Calculated properties

Compound, Symmetry, System, Functional, Remark, Result
sinoite (disilicon dinitride oxide), -, "Sc(Si), charge 0, spin 1/2, about C1 symmetry, nucleus: O with 2 Si at 1.62 to 1.64 Å, 2.7 Å from the atom with the most spin", DD-PBE0 on HSE06 geometries, -, isotropic ¹⁷O hyperfine coupling a -5.72 MHz; axial ¹⁷O hyperfine coupling b (A∥ = a + 2b) -5.01 MHz; quadrupole coupling eQVzz/h of ¹⁷O -5.53 MHz; net spin on the atom (in its Voronoi cell) 0.026 electrons
hexagonal La2O3, P-3m1, "Hf on La's site next to N on O's site, charge +1, spin 1/2, on the O site with 6 La at a mean 2.73 Å, about C1 symmetry, nucleus: O with 1 Hf at 2.12 Å and 3 La at 2.47 to 2.58 Å, 2.63 Å from the atom with the most spin", r2SCAN on HSE06 geometries, this charge is never the stable one; in a test radical the isotropic part was over 25% off the all-electron value, isotropic ¹⁷O hyperfine coupling a -25.7 MHz; axial ¹⁷O hyperfine coupling b (A∥ = a + 2b) -13.7 MHz
HfZrO4, Pc, "Y on Zr's site next to interstitial H, polar orthorhombic phase, Hf and Zr in alternate (001) planes, charge +1, spin 1/2, about C1 symmetry, nucleus: O with 2 Hf at 2.10 to 2.15 Å, 1 O at 2.34 Å and 1 Y at 2.40 Å, with the most spin", DD-PBE0 on HSE06 geometries, "a lower, rearranged state exists", isotropic ¹⁷O hyperfine coupling a -46.8 MHz; axial ¹⁷O hyperfine coupling b (A∥ = a + 2b) -91.7 MHz; quadrupole coupling eQVzz/h of ¹⁷O -9.81 MHz; net spin on the atom (in its Voronoi cell) 0.587 electrons
α-aluminum(III) oxide, "R-3c, no. 167", "Mg(Al)-Mg(Al) complex, charge -1, spin 1/2, about C1 symmetry, nucleus: O with 4 Al at 1.87 to 2.02 Å, 2.51 Å from the atom with the most spin", r2SCAN on HSE06 geometries, in a test radical the isotropic part was over 25% off the all-electron value, isotropic ¹⁷O hyperfine coupling a -20.8 MHz; axial ¹⁷O hyperfine coupling b (A∥ = a + 2b) -23.0 MHz